{"formula": "Fm-3m SrO(100) on Ia-3 Gd2O3(110)", "xc": "r2SCAN+rVV10", "work of interfacial separation [J m⁻²]": 0.759, "shortest distance across the interface [Å]": 2.32, "interface dipole Δ [eV]": -0.489}